First-principles data

r²SCAN predicts that Ag3 Na9 O16 Sb4 (space group P2) (remark: doubtful: the cell and its end members may not have kept one structure) has an energy of mixing from Ag3SbO4 and Na3SbO4 in the P4122 structure of 10.17 meV/atom.